DFT results

amorphous Zr<sub>0.51</sub>Si<sub>0.49</sub>O<sub>2</sub> by r2SCAN+rVV10 (remark: a learned potential made the glass) → harmonic lattice specific heat C<sub>V</sub> at 100 K 0.209 J/(g K), harmonic lattice specific heat C<sub>V</sub> at 150 K 0.325 J/(g K), harmonic lattice specific heat C<sub>V</sub> at 200 K 0.417 J/(g K), harmonic lattice specific heat C<sub>V</sub> at 250 K 0.490 J/(g K), harmonic lattice specific heat C<sub>V</sub> at 300 K 0.548 J/(g K), harmonic lattice specific heat C<sub>V</sub> at 400 K 0.629 J/(g K)
amorphous Sn<sub>0.42</sub>In<sub>0.37</sub>Zn<sub>0.21</sub>O<sub>1.605</sub> by r2SCAN+rVV10 (remark: a learned potential made the glass) → harmonic lattice specific heat C<sub>V</sub> at 100 K 0.170 J/(g K), harmonic lattice specific heat C<sub>V</sub> at 150 K 0.248 J/(g K), harmonic lattice specific heat C<sub>V</sub> at 200 K 0.307 J/(g K), harmonic lattice specific heat C<sub>V</sub> at 250 K 0.351 J/(g K), harmonic lattice specific heat C<sub>V</sub> at 300 K 0.383 J/(g K), harmonic lattice specific heat C<sub>V</sub> at 400 K 0.423 J/(g K)
amorphous B<sub>0.57</sub>N<sub>0.38</sub>H<sub>0.05</sub> (mass density 3.420 g cm⁻³) by r2SCAN+rVV10 (remark: a learned potential made the glass; the glass is under strong stress) → harmonic lattice specific heat C<sub>V</sub> at 500 K 1.31 J/(g K), harmonic lattice specific heat C<sub>V</sub> at 600 K 1.50 J/(g K)
amorphous C48N22Si16H14 at 2.307 g/cm³ by r2SCAN+rVV10 (remark: a learned potential made the glass) → harmonic lattice specific heat C<sub>V</sub> at 100 K 0.195 J/(g K), harmonic lattice specific heat C<sub>V</sub> at 150 K 0.357 J/(g K), harmonic lattice specific heat C<sub>V</sub> at 200 K 0.517 J/(g K), harmonic lattice specific heat C<sub>V</sub> at 250 K 0.666 J/(g K), harmonic lattice specific heat C<sub>V</sub> at 300 K 0.801 J/(g K), harmonic lattice specific heat C<sub>V</sub> at 400 K 1.02 J/(g K)
amorphous Ti70Ca24W6 by r²SCAN (remark: a learned potential made the glass; the alloy has partly unmixed) → harmonic lattice specific heat C<sub>V</sub> at 500 K 0.451 J/(g K), harmonic lattice specific heat C<sub>V</sub> at 600 K 0.454 J/(g K)
amorphous Si42Al23Mg23Sr12 oxynitride with 44% N by r2SCAN+rVV10 (remark: a learned potential made the glass) → harmonic lattice specific heat C<sub>V</sub> at 500 K 0.874 J/(g K), harmonic lattice specific heat C<sub>V</sub> at 600 K 0.923 J/(g K)
amorphous Ga<sub>19</sub>Ge<sub>47</sub>Se<sub>34</sub> by r2SCAN+rVV10 (remark: a learned potential made the glass) → harmonic lattice specific heat C<sub>V</sub> at 100 K 0.220 J/(g K), harmonic lattice specific heat C<sub>V</sub> at 150 K 0.271 J/(g K), harmonic lattice specific heat C<sub>V</sub> at 200 K 0.296 J/(g K), harmonic lattice specific heat C<sub>V</sub> at 250 K 0.309 J/(g K), harmonic lattice specific heat C<sub>V</sub> at 300 K 0.317 J/(g K), harmonic lattice specific heat C<sub>V</sub> at 400 K 0.325 J/(g K)
amorphous Al81Si19 oxide by r2SCAN+rVV10 (remark: a learned potential made the glass) → harmonic lattice specific heat C<sub>V</sub> at 500 K 1.01 J/(g K), harmonic lattice specific heat C<sub>V</sub> at 600 K 1.06 J/(g K)
amorphous Zn38Sn33In29 oxide by r2SCAN+rVV10 (remark: a learned potential made the glass) → harmonic lattice specific heat C<sub>V</sub> at 100 K 0.181 J/(g K), harmonic lattice specific heat C<sub>V</sub> at 150 K 0.262 J/(g K), harmonic lattice specific heat C<sub>V</sub> at 200 K 0.323 J/(g K), harmonic lattice specific heat C<sub>V</sub> at 250 K 0.368 J/(g K), harmonic lattice specific heat C<sub>V</sub> at 300 K 0.401 J/(g K), harmonic lattice specific heat C<sub>V</sub> at 400 K 0.441 J/(g K)
amorphous Hf<sub>0.56</sub>Al<sub>0.24</sub>Y<sub>0.2</sub>O<sub>x</sub>N<sub>y</sub> (N/(N+O) = 0.17) by r2SCAN+rVV10 (remark: a learned potential made the glass) → harmonic lattice specific heat C<sub>V</sub> at 100 K 0.132 J/(g K), harmonic lattice specific heat C<sub>V</sub> at 150 K 0.199 J/(g K), harmonic lattice specific heat C<sub>V</sub> at 200 K 0.253 J/(g K), harmonic lattice specific heat C<sub>V</sub> at 250 K 0.295 J/(g K), harmonic lattice specific heat C<sub>V</sub> at 300 K 0.325 J/(g K), harmonic lattice specific heat C<sub>V</sub> at 400 K 0.365 J/(g K)
amorphous Fe57B20Nb13Co10 by r²SCAN (remark: a learned potential made the glass) → harmonic lattice specific heat C<sub>V</sub> at 500 K 0.450 J/(g K), harmonic lattice specific heat C<sub>V</sub> at 600 K 0.458 J/(g K)
amorphous Si<sub>0.7</sub>Zn<sub>0.3</sub>O<sub>1.7</sub> by r2SCAN+rVV10 (remark: a learned potential made the glass) → harmonic lattice specific heat C<sub>V</sub> at 500 K 0.820 J/(g K), harmonic lattice specific heat C<sub>V</sub> at 600 K 0.867 J/(g K)
amorphous Hf77Si23 oxynitride with 25% N by r2SCAN+rVV10 (remark: a learned potential made the glass) → harmonic lattice specific heat C<sub>V</sub> at 100 K 0.120 J/(g K), harmonic lattice specific heat C<sub>V</sub> at 150 K 0.178 J/(g K), harmonic lattice specific heat C<sub>V</sub> at 200 K 0.224 J/(g K), harmonic lattice specific heat C<sub>V</sub> at 250 K 0.261 J/(g K), harmonic lattice specific heat C<sub>V</sub> at 300 K 0.289 J/(g K), harmonic lattice specific heat C<sub>V</sub> at 400 K 0.327 J/(g K)
amorphous Si72H22N6 at 1.981 g/cm³ by r2SCAN+rVV10 (remark: a learned potential made the glass) → harmonic lattice specific heat C<sub>V</sub> at 100 K 0.312 J/(g K), harmonic lattice specific heat C<sub>V</sub> at 150 K 0.489 J/(g K), harmonic lattice specific heat C<sub>V</sub> at 200 K 0.629 J/(g K), harmonic lattice specific heat C<sub>V</sub> at 250 K 0.733 J/(g K), harmonic lattice specific heat C<sub>V</sub> at 300 K 0.809 J/(g K), harmonic lattice specific heat C<sub>V</sub> at 400 K 0.909 J/(g K)
amorphous Fe65B22P13 by r²SCAN (remark: a learned potential made the glass) → harmonic lattice specific heat C<sub>V</sub> at 100 K 0.235 J/(g K), harmonic lattice specific heat C<sub>V</sub> at 150 K 0.344 J/(g K), harmonic lattice specific heat C<sub>V</sub> at 200 K 0.414 J/(g K), harmonic lattice specific heat C<sub>V</sub> at 250 K 0.459 J/(g K), harmonic lattice specific heat C<sub>V</sub> at 300 K 0.489 J/(g K), harmonic lattice specific heat C<sub>V</sub> at 400 K 0.525 J/(g K)
amorphous Ge<sub>0.73</sub>Ga<sub>0.18</sub>Ta<sub>0.09</sub>O<sub>1.955</sub> by r2SCAN+rVV10 (remark: a learned potential made the glass) → harmonic lattice specific heat C<sub>V</sub> at 500 K 0.561 J/(g K), harmonic lattice specific heat C<sub>V</sub> at 600 K 0.585 J/(g K)